r2SCAN+rVV10 predicts that the reaction Zr(C2H5)* + F* + Zn(C2H5)2(g) → Zr(C2H5)2* + ZnF(C2H5)(g) at a top Zr atom (originally bonded to 6 F; already out on the surface, 6.4 Å from its lattice site) on fluorinated m-ZrO2(-111) with 18.0 F/nm² (rebuilt surface structure, A_cell = 1.33 nm²) (remark: not checked against measurements; includes a rearrangement of the surface; the surface has many rebuilt forms, and lower ones may exist; the surface is metastable, as it has a lower form) has a reaction energy ΔE for taking up the ligand of 1.38 eV.

ωB97M-V//r2SCAN+rVV10 predicts that the reaction Al(THF)* + THF(g) → Al(THF)2* at the added Al atom (originally bonded to 5 F) on (01-12) face of α-AlF3 after addition of one AlF3 formula unit (surface area of 1.92 nm² per cell) (remark: not checked against measurements; a state may be metastable) has a reaction energy ΔE for taking up the ligand of -1.63 eV.

r2SCAN+rVV10 predicts that the reaction Zr(OCH3)3* + F* + Si(CH3)3(OCH3)(g) → Zr(OCH3)4* + SiF(CH3)3(g) at a top Zr atom (originally bonded to 6 F) on β-ZrF4 (-111) surface (surface area of 1.80 nm² per cell) (remark: not checked against measurements; a state may be metastable) has a reaction energy ΔE for taking up the ligand of -0.11 eV.

rev-vdW-DF2//r2SCAN+rVV10 gives the reaction YI* + F* + SiI4(g) → YI2* + SiFI3(g) at a top Y atom (originally bonded to 8 F) on YF3(010) (surface area of 1.66 nm² per cell) (remark: not checked against measurements) a reaction energy ΔE for taking up the ligand of -0.22 eV.

RPBE//r2SCAN+rVV10 predicts that the reaction Sr* + F* + Ga(NMe2)3(g) → Sr(NMe2)* + GaF(NMe2)2(g) at a top Sr atom (originally bonded to 7 F) on SrF2(111) (1.29 nm² cell) (remark: not checked against measurements) has a reaction energy ΔE for taking up the ligand of 1.73 eV.

RPBE//r2SCAN+rVV10 gives the reaction Sn(THF)* + THF(g) → Sn(THF)2* at a top Sn atom (originally bonded to 6 F) on SnF4(001) (surface area of 1.65 nm² per cell) (remark: not checked against measurements; a state may be metastable) a reaction energy ΔE for taking up the ligand of 1.10 eV.

HSE06-D3(BJ)//r2SCAN+rVV10 predicts that the reaction Fe* + NH3(g) → Fe(NH3)* at a top Fe atom (originally bonded to 5 Cl) on FeCl2(10-14) (1.50 nm² cell) (remark: not checked against measurements) has a reaction energy ΔE for taking up the ligand of -1.04 eV.

RPBE//r2SCAN+rVV10 predicts that the reaction Ti(OiPr)* + iPrOH(g) → Ti(OiPr)2* + H* (on O) at a top Ti atom (originally bonded to 5 O) on bare rutile TiO2(110) (1.15 nm² cell) (remark: not checked against measurements; a state may be metastable; sensitive to the slab's thickness) has a reaction energy ΔE for taking up the ligand of 1.09 eV.

ωB97M-V//r2SCAN+rVV10 gives the reaction In* + THF(g) → In(THF)* at a top In atom (originally bonded to 3 O and 3 F) on F-terminated bixbyite In2O3(111) (3.4 F nm⁻²) (surface area of 1.78 nm² per cell) (remark: not checked against measurements; a state may be metastable) a reaction energy ΔE for taking up the ligand of -0.73 eV.

HSE06-D3(BJ)//r2SCAN+rVV10 predicts that the reaction Zr(N2H4)* + N2H4(g) → Zr(N2H4)2* at the added Zr atom (originally bonded to 6 F) on β-ZrF4(100) with one added ZrF4 unit (1.54 nm² cell) (remark: not checked against measurements; a state may be metastable) has a reaction energy ΔE for taking up the ligand of -1.30 eV.